DFT results

## La$_{4}$Ag$_{6}$CuNi (space group Fmm2, No. 42)
PBEsol results
remark: doubtful: the cell and its end members may not have kept one structure
enthalpy of mixing ΔH$_{mix}$ from the Pmm2 end members La$_{2}$Ag$_{3}$Cu and La$_{2}$Ag$_{3}$Ni: -0.647 meV per atom